First-principles data

| crystal | symmetry | system | method | result |
|---|---|---|---|---|
| cassiterite (SnO2) | - | (110)-plane biaxial strain: -1% | rigid-ion Morse (force field) | E_strain 3.937 meV per atom; mean biaxial stress (tension positive) -5.396 GPa |
| Ta3Mo3Co7 | R3m | - | MACE-MPA-0 (machine-learned potential) | E_f -0.18 eV per atom |
| Ni3Ag3Sn2 | P4mm | at 10 gigapascals | DFT (PBEsol) | volume 14.4 Å3/atom |
| ZrPbSi2O8 | Imm2 | at 5 GPa | DFT (PBEsol) | electron band mass 0.29 m_e |
| GeTiO4 | Pmn21 | - | PET-OMat-S+D3(BJ) (machine-learned potential) | volume 10.1 Å3/atom |
| NbReS4 | - | nanosheet | DFT-LDA | ionisation energy 5.97 eV |
| MgInGaO4 | Imma | - | DFT (PBEsol) | E_f -2.08 eV per atom |
| Ga2AlPAs2 | P3m1 | (11-20)-plane biaxial strain: +0.75% | DFT (PBEsol) | electron band mass 0.06 m_e |